DFT results

Within HSEsol, a Mg–Sn defect pair (Mg_{Si}–Sn_{Si}) in low quartz (silicon(IV) oxide) (ground-state configuration in each charge state) (remark: not checked against measurements) is found to have a (−/2−) CTL above the VBM of 3.25 eV, a dε(-1/-2)/dP, referenced to the VBM of 66 meV/GPa and a pressure coefficient of the depth of the (-1/-2) charge transition level below the conduction band edge of 38 meV/GPa.